DFT results

formula	symmetry	method	remark	conduction-band effective mass [m0]
triclinic RbAuSeSO8	P1, #1	DFT (r2SCAN)	doubtful	4.08
tetragonal NaCd2GaSe4	I-42m, #121	DFT (PBEsol)	-	0.12
hexagonal CsCaAt3	P63/mmc, #194	DFT (PBEsol)	-	0.23
WMoTeSe3	Pm	rVV10	doubtful	0.64
monoclinic Mg3BeO4	Cm, #8	DFT (PBEsol)	-	0.37
monoclinic Sb4Se4ICl3	Cm, #8	HSE06+D3(BJ)	-	0.27
Mg3Hg2ZnTe6	P3m1	DFT (PBEsol)	doubtful: the gap is so narrow that the bands may be inverted	0.04
orthorhombic GaAlB2N4	Amm2, #38	mBJ	doubtful	0.59
CdZn4Te5	R3m	r2SCAN+D4	-	0.11
cubic TiRhP	F-43m, #216	DFT (r2SCAN)	-	0.58
triclinic SiGe3S8	P1, #1	HSE06+D3(BJ)	-	0.73
Mg2ZnSSeTe	C2	DFT (PBEsol)	-	0.18
hexagonal SrCdOTe	P63mc, #186	vdW-DF2	-	0.15
monoclinic YAsS2	Cm, #8	mTASK	-	0.47
Li2BiAsO6	C2	DFT (r2SCAN)	-	0.51
trigonal Ag2TiF6	P-31m, #162	AM05	-	0.68
Mg2Si2P3Sb	C2	DFT (PBEsol)	-	0.30
tetragonal GaAl2BN4	I-42m, #121	DFT (PBEsol)	-	0.39
rhombohedral KLaO2	R3m, #160	DFT (PBEsol)	-	0.50
trigonal RbPbIrH6	P3m1, #156	DFT (r2SCAN)	-	0.79
monoclinic Li2YBiTe4	P2/m, #10	v2-sregTM	doubtful	0.29
tetragonal Li2GaScO4	I-4, #82	DFT (r2SCAN)	-	0.54
tetragonal CuCd2GaS4	I-4, #82	PBEsol+U	-	0.13
Cs2ZrBr5Cl	Cm	WC	doubtful	1.93